| Formula | Space group | Functional | Result |
|---|---|---|---|
| Ba3Gd2O5Br2 | I4/mmm | DFT-r2SCAN | nearest neighbours (Gd–O) 2.16 Å; nearest neighbours (Ba–O) 2.76 Å; nearest neighbours (Gd–Br) 3.17 Å |
| rhombohedral OsNa$_4$H$_6$ | R-3c, No. 167 | DFT-r2SCAN | nearest neighbours (Os–H) 1.74 Å; nearest neighbours (Na–H) 2.33 Å |
| monoclinic PuSrO$_4$ | C2/m, No. 12 | DFT-r2SCAN | nearest neighbours (Pu–O) 1.94 Å; nearest neighbours (Sr–O) 2.52 Å |
| triclinic C$_{12}$H$_{30}$O$_{24}$Sm$_2$ | P-1, No. 2 | r2SCAN+rVV10 | nearest neighbours (H–O) 0.98 Å; nearest neighbours (H–C) 1.09 Å; nearest neighbours (C–O) 1.25 Å; nearest neighbours (Sm–O) 2.38 Å |
| orthorhombic GeO | Imm2, No. 44 | r2SCAN+rVV10 | nearest neighbours (Ge–O) 1.93 Å |
| tetragonal Pt$_3$MgCa$_2$Ge$_4$ | P-4m2, No. 115 | DFT-r2SCAN | nearest neighbours (Pt–Ge) 2.46 Å; nearest neighbours (Mg–Ge) 2.63 Å; nearest neighbours (Ca–Ge) 3.22 Å |
| cubic AlZnPdZr | F-43m, No. 216 | DFT-r2SCAN | nearest neighbours (Pd–Al) 2.77 Å; nearest neighbours (Zr–Zn) 2.77 Å |
| C15H17Cl2NO2 | P-1 | r2SCAN+rVV10 | nearest neighbours (C–H) 1.08 Å; nearest neighbours (C–O) 1.21 Å; nearest neighbours (C–C) 1.38 Å; nearest neighbours (C–N) 1.46 Å; nearest neighbours (C–Cl) 1.73 Å |
| orthorhombic Ga$_3$AuHf$_4$ | Pmm2, No. 25 | DFT-r2SCAN | nearest neighbours (Ga–Ga) 2.53 Å; nearest neighbours (Au–Ga) 2.60 Å; nearest neighbours (Hf–Ga) 2.75 Å |
| tetragonal Au$_2$Ag$_2$La | I4/mmm, No. 139 | DFT-r2SCAN | nearest neighbours (Au–Au) 2.77 Å; nearest neighbours (Ag–Au) 2.82 Å; nearest neighbours (La–Au) 3.20 Å |
| orthorhombic NiRaF$_4$ | Cmc2$_1$, No. 36 | r2SCAN+U | nearest neighbours (Ni–F) 1.95 Å; nearest neighbours (Ra–F) 2.71 Å |
| CaNiCu2 | R-3m | DFT-r2SCAN | nearest neighbours (Ni–Cu) 2.38 Å; nearest neighbours (Ca–Cu) 2.81 Å |
| cubic Fe$_6$MgSc$_{12}$ | Im-3, No. 204 | DFT-r2SCAN | nearest neighbours (Fe–Fe) 2.15 Å; nearest neighbours (Sc–Fe) 2.55 Å; nearest neighbours (Sc–Mg) 3.23 Å |
| hexagonal Sr$_3$Na$_3$SbAs$_2$ | P-62m, No. 189 | r2SCAN+rVV10 | nearest neighbours (Na–As) 3.02 Å; nearest neighbours (Na–Sb) 3.06 Å; nearest neighbours (Sr–As) 3.31 Å |
| Ta2VSb | Ama2 | DFT-r2SCAN | nearest neighbours (Ta–V) 2.56 Å; nearest neighbours (Ta–Ta) 2.61 Å; nearest neighbours (V–Sb) 2.83 Å |
| orthorhombic AgSO$_4$ | Pnma, No. 62 | DFT-r2SCAN | nearest neighbours (S–O) 1.45 Å; nearest neighbours (Ag–O) 2.16 Å |
| bcc Nd | Im-3m, No. 229 | DFT-r2SCAN | nearest neighbours (Nd–Nd) 3.60 Å |
| orthorhombic ordered TiNBr$_{0.5}$Cl$_{0.5}$ | Pmm2, No. 25 | r2SCAN+rVV10 | nearest neighbours (Ti–N) 2.00 Å; nearest neighbours (Ti–Cl) 2.46 Å; nearest neighbours (Ti–Br) 2.58 Å |
| trigonal ErSrRbBr$_6$ | P-31c, No. 163 | r2SCAN+rVV10 | nearest neighbours (Er–Br) 2.77 Å; nearest neighbours (Sr–Br) 3.03 Å; nearest neighbours (Rb–Br) 3.37 Å |
| Cs2HgCdCl6 | Fm-3m | r2SCAN+rVV10 | nearest neighbours (Cd–Cl) 2.60 Å; nearest neighbours (Hg–Cl) 2.65 Å; nearest neighbours (Cs–Cl) 3.71 Å |
| orthorhombic PdKCsS$_2$ | Imm2, No. 44 | r2SCAN+rVV10 | nearest neighbours (Pd–S) 2.39 Å; nearest neighbours (Cs–S) 3.37 Å; nearest neighbours (K–S) 3.38 Å |
| HfNb5C4 | C2/m | DFT-r2SCAN | nearest neighbours (Nb–C) 2.19 Å; nearest neighbours (Hf–C) 2.26 Å |
| monoclinic Ti$_4$AsSe$_5$ | C2/m, No. 12 | DFT-r2SCAN | nearest neighbours (Ti–Se) 2.51 Å; nearest neighbours (Ti–As) 2.53 Å |
| trigonal Au$_2$TlNaTe$_2$ | P-3m1, No. 164 | r2SCAN+rVV10 | nearest neighbours (Au–Te) 2.70 Å; nearest neighbours (Na–Au) 3.34 Å; nearest neighbours (Tl–Te) 3.55 Å |